At the a calculation of effective masses (r²SCAN on HSE06's structure, without spin-orbit coupling) level, anti-Ruddlesden–Popper Bi₂Ca₄O shows a m*e along the lightest axis of 0.20 mₑ, an electron effective mass in the heaviest direction of 1.09 mₑ, a conduction-band density of states effective mass of 0.33 mₑ, an energy of the next band above the CBM at the same k-point, relative to the CBM of 0.38 eV, a smallest splitting between the lowest and next conduction bands near the conduction band minimum of 0.35 eV and a magnitude of the exchange splitting of the conduction band edge of 0.00 eV.

According to DFT (r2SCAN), Ga₃CuP₂Se₂ in P4̄m2 has a m*e along the lightest axis of 0.13 mₑ, an electron effective mass in the heaviest direction of 0.15 mₑ, an energy of the next band above the CBM at the same k-point, relative to the CBM of 0.42 eV, a smallest splitting between the lowest and next conduction bands near the conduction band minimum of 0.32 eV, a magnitude of the exchange splitting of the conduction band edge of 0.00 eV and a mh* along the lightest direction of 0.57 mₑ.

At the DFT (r2SCAN) level, Mo₄Mg₃Na₂O₁₆ in P1 shows a m*e along the lightest axis of 23.45 mₑ, an energy of the next band above the CBM at the same k-point, relative to the CBM of 0.16 eV, a smallest splitting between the lowest and next conduction bands near the conduction band minimum of 0.07 eV, a magnitude of the exchange splitting of the conduction band edge of 0.00 eV, a mh* along the lightest direction of 37.40 mₑ and an energy separation between the highest and second-highest valence bands at the VBM k-point of 0.08 eV.

According to a calculation of effective masses (r²SCAN on HSE06's structure, without spin-orbit coupling), chalcopyrite BeSiAs₂ has a m*e along the lightest axis of 0.30 mₑ, an electron effective mass in the heaviest direction of 0.37 mₑ, a conduction-band density of states effective mass of 1.03 mₑ, an energy of the next band above the CBM at the same k-point, relative to the CBM of 0.23 eV, a smallest splitting between the lowest and next conduction bands near the conduction band minimum of 0.00 eV and a magnitude of the exchange splitting of the conduction band edge of 0.00 eV.

According to a calculation of effective masses (r²SCAN on HSE06's structure, without spin-orbit coupling), rutile GeO2 in P42/mnm has a m*e along the lightest axis of 0.24 mₑ, an electron effective mass in the heaviest direction of 0.30 mₑ, a conduction-band density of states effective mass of 0.27 mₑ, an energy of the next band above the CBM at the same k-point, relative to the CBM of 4.14 eV, a smallest splitting between the lowest and next conduction bands near the conduction band minimum of 4.04 eV and a magnitude of the exchange splitting of the conduction band edge of 0.00 eV.

At the DFT (r2SCAN) level, Sn₃Zn₂O₈ in P4₃32 shows a m*e along the lightest axis of 0.26 mₑ, an electron effective mass in the heaviest direction of 0.26 mₑ, an energy of the next band above the CBM at the same k-point, relative to the CBM of 3.00 eV, a smallest splitting between the lowest and next conduction bands near the conduction band minimum of 2.70 eV, a magnitude of the exchange splitting of the conduction band edge of 0.00 eV and a mh* along the lightest direction of 5.66 mₑ.